gas-phase dissociative electron attachment e⁻ + GaH3(OMe2) → GaH2(OMe2)⁻ (as loosely held pieces) + H; r²SCAN-D4//ωB97X-D3(BJ) (remark: not checked against measurements); thermodynamic threshold (T = 0 K): 2.64 eV
W-site V in amorphous WN, mean over sites; r²SCAN (remark: not checked against measurements; a learned potential made the glass); E_sub with μ_V and μ_W set to the bulk elements: -1.45 eV
the gas-phase dissociative ionization e⁻ + Mg(NHMe)2 → Mg(NHMe)⁺ + NHMe + 2 e⁻; r²SCAN-D4//ωB97X-D3(BJ) (remark: not checked against measurements); thermodynamic threshold (T = 0 K): 9.98 eV
the aqueous cleavage of the Si-O bond of Si(OH)3-OCH3 (a cluster model of deposited SiO2) by F⁻, 3 further explicit waters, etchant at 1 mol/L, associative path; LC-ωPBE-D3(BJ)/SMD//B3LYP-D4 (remark: this method missed its lab check); Gibbs free energy of the reactant complex relative to the separated reactants at 25 °C: 15.2 kJ mol⁻¹; G_rel of the 1st TS (forming Si–F bond, 25 °C, zero at separated reactants): 48.1 kJ mol⁻¹; G_rel of the intermediate (adduct, 25 °C, separated reactants as reference): 35.3 kJ mol⁻¹; free energy of the second transition state (Si–O bond breaking and 2 hydrogen transfers) with respect to the isolated reactants at 25 °C: 78.9 kJ mol⁻¹; Gibbs free energy of the product complex relative to the separated reactants at 25 °C: 31.7 kJ mol⁻¹
vacant O site in amorphous In–Ga–Zn oxide (In:Ga:Zn = 2:1:2), 161-atom sample no. 2; DD-PBE0 + transition-state theory with r²SCAN prefactors (remark: a learned potential made the glass; not checked against measurements); log10 of the defect diffusion coefficient in cm²/s for charge state +2 at 100 °C: -20.2; log10 of the defect diffusion coefficient in cm²/s for charge state +2 at 200 °C: -16.2; log10 of the defect diffusion coefficient in cm²/s for charge state +2 at 300 °C: -13.6; log10 of the defect diffusion coefficient in cm²/s for charge state +2 at 400 °C: -11.8
gaseous Cu(NH3), name: amminecopper; ωB97X-D3(BJ); Hirshfeld partial charge on copper: -0.15 e; partial charge carried by the NH₃ ligand in the Hirshfeld scheme: 0.15 e; Hirshfeld atomic spin population of copper: 0.90; net Hirshfeld spin of the NH3 fragment: 0.10
Al(CH3)3 adsorbed on Al-terminated RuAl(100); rev-vdW-DF2; shortest bond between an Al atom of the adsorbate and an Al atom of the surface: 2.60 Å; d_min(Al–Ru), adsorbate Al to surface Ru: 2.65 Å; d_min(C–Al), adsorbate C to surface Al: 2.27 Å; maximum Al-C bond length within the adsorbate: 2.13 Å
cleavage of the GaBr2–Cl bond in gas-phase GaClBr2; ωB97M-V//ωB97X-D3(BJ) (remark: not checked against measurements); 0 K bond dissociation energy: 4.03 eV
Mg/Nb co-substituted Pca2₁ ZrO2 (Mg on 3.12% of cation sites, Nb on 6.25% of cation sites), stress-free, one quasi-random Zr29Nb2MgO64 cell; r²SCAN (remark: not checked against measurements); lattice parameter a: 5.279 Å; unit-cell dimension along the b axis: 5.055 Å; unit-cell parameter c: 5.087 Å
gaseous HCO, name: formyl radical; CCSD(T)//ωB97X-D3(BJ); adiabatic ionisation energy: 8.12 eV
gaseous TiCl2(NEtMe), name: dichloro(ethylmethylamido)titanium; PBE0-D3(BJ)//ωB97X-D3(BJ) (remark: not checked against measurements); ionization energy without geometry relaxation: 7.70 eV; adiabatic ionization potential with rearrangement of the cation: 7.31 eV; EA_v: 0.78 eV; adiabatic electron affinity EA_ad: 1.22 eV; vertical detachment energy of the anion: 1.73 eV
interstitial C at the Σ3 (112)[1-10] symmetric tilt grain boundary in L12 Al3Sc, 1.22 solute atoms per nm²; PBEsol + Landauer transport (remark: the same calculation in r2SCAN missed its lab check on pure metals' clean boundaries; may not be converged); solute-induced increase in specific grain boundary resistance: 0.12 fΩ m²; area-specific resistance: 1.86 fΩ m²; mean electron reflection probability: 51.2 %; Landauer conductance per unit area: 0.2755 ×10¹⁵ S/m²
reactant complex for gas-phase oxidative addition of SiH2Cl2 to RhCl(PF3) to give Rh(SiH2Cl)Cl2(PF3), triplet; r²SCAN-D4//ωB97X-D3(BJ) (remark: not checked against measurements); enthalpy relative to the separated reactants at 298 K: -93.8 kJ mol⁻¹
near-interfacial In DB backed by one O and two As in the HfO2/InAs(001) heterostructure (In-terminated substrate), 0.3 Å into the InAs from interface 1, the upper cation-terminated (001) face of InAs against HfO2, total charge +1, reaction: In-H + H on an anion → bare In + H2; r²SCAN (remark: one path at one site in one model; not checked against measurements); energy barrier from the initial state to the transition state: 0.69 eV; reverse activation energy: 0.14 eV; energy of reaction (final minus initial state): 0.55 eV
aqueous cleavage of the Ge-Ge bond of GeH2(GeH3)-GeH3 (a cluster model of germanium) by HF with HCl, 3 further explicit waters, etchant at 1 mol/L, its parts already together, direct path with no adduct; ωB97M-V/C-PCM//B3LYP-D4 (remark: this method missed its lab check; the change with temperature is unreliable; ωB97M-V's barriers for Ge and SiGe are far above those from measured etch rates); decadic logarithm of the Eyring–Polanyi rate per bond in s⁻¹ at 80 °C with the pre-formed etchant complex at 1 mol dm⁻³: -14.1
wurtzite AlN with 8.33% Zn and 8.33% Hf on the cation sublattice, (0001) film at +3% biaxial strain, one quasi-random Al40Zn4Hf4N48 cell, single domain; r²SCAN (remark: not checked against measurements); piezoelectric coefficient e33: 2.44 C/m2; piezoelectric coefficient e31: -0.45 C/m2; piezoelectric coefficient e15: -0.10 C/m2; e31,f: -1.56 C/m2
gas-phase reaction TeMe(CF3) → TeMe + CF3; ωB97M-V//PBE0-D3(BJ) (remark: spin-orbit coupling is treated only roughly); DH_298 (bond dissociation enthalpy): 220.0 kJ mol⁻¹; reaction Gibbs energy, ΔrG, at T = 298 K and p = 1 bar: 172 kJ mol⁻¹; reaction Gibbs energy, ΔrG, at T = 500 K and p = 1 bar: 139 kJ mol⁻¹; reaction Gibbs energy, ΔrG, at T = 700 K and p = 1 bar: 106 kJ mol⁻¹
SiH2F-H + CH3CO3H reaction (Si–H oxidation, aqueous), 3 further explicit waters, etchant at 1 mol/L, multistep oxidation; DLPNO-CCSD(T)/CBS//B3LYP-D4 plus ωB97M-V/SMD solvation (remark: this method missed its lab check); Gibbs free energy of the reactant complex relative to the separated reactants at 25 °C: 25.3 kJ mol⁻¹; Gibbs free energy of the first transition state (Si-O bond formation and H transfer) relative to the separated reactants at 25 °C: 46.2 kJ mol⁻¹; G_rel of the intermediate (adduct, 25 °C, separated reactants as reference): 47.0 kJ mol⁻¹; Gibbs free energy of TS2 (H–O formation, Si–H and O–O cleavage, H transfer) relative to the separated reactants at 25 °C: 90.4 kJ mol⁻¹; Gibbs free energy of the product complex relative to the separated reactants at 25 °C: -433.9 kJ mol⁻¹
dissociation step *CH2NH2 → *CH2 + *NH2 on the (100) facet of HfN terminated by both Hf and N; optB88-vdW//rev-vdW-DF2 (remark: not checked against measurements; the program warned about an electronic state); ΔEr (each adsorbed species calculated separately): -0.29 eV
Al(EtCp)Cl2 adsorbed on Al/Co-terminated CoAl(110); rev-vdW-DF2 (remark: this method missed its lab check on binding energies); harmonic Gibbs free energy of adsorption at 10 Pa and 200 °C: -1.78 eV; harmonic Gibbs free energy of adsorption at 10 Pa and 300 °C: -1.47 eV; harmonic Gibbs free energy of adsorption at 10 Pa and 400 °C: -1.16 eV
gaseous Sb(SiH3)2, name: bis(silyl)antimony; binary-encounter-Bethe (BEB) theory on Hartree-Fock orbitals with an ωB97M-V threshold (remark: not checked against measurements); Maxwell-averaged electron ionisation rate coefficient ⟨σv⟩ at Te = 2 eV: 8.3e-16 m³/s; Maxwell-averaged electron ionisation rate coefficient ⟨σv⟩ at Te = 3 eV: 5.4e-15 m³/s; Maxwell-averaged electron ionisation rate coefficient ⟨σv⟩ at Te = 5 eV: 2.9e-14 m³/s; Maxwell-averaged electron ionisation rate coefficient ⟨σv⟩ at Te = 10 eV: 1.2e-13 m³/s
a-InGaZnO4 (cooling rate 270 K/ps), O atom (bonded to 2 In and 2 Ga at 1.86 to 2.26 Å), defect-free, quenched sample 1; r²SCAN (remark: such values missed their lab check; a learned potential made the glass; the sign means little, as η is near 1); nuclear quadrupole coupling constant C_Q of ¹⁷O: 2.36 MHz; ηQ: 1
InP(100)-(2×2), ending in P dimers with one H each, etch step *In + *PH2 + HF(g) → *In-F + PH3(g) (HF turning PH2 into PH3; once the site has reacted with 1 HF), 1.39 nm² cell; RPBE//r²SCAN+rVV10 (remark: not checked against measurements; a better way to the gas may need less; a spin crossing wasn't calculated); overall barrier height with desorption, max(Ej − Ei) for state j after state i: 1.59 eV
gas-phase ion-pair formation e⁻ + InMe2(nPr) → InMe2⁻ + nPr⁺ (rearranged) + e⁻; ωB97M-V//ωB97X-D3(BJ) (remark: not checked against measurements); thermodynamic threshold (T = 0 K): 8.41 eV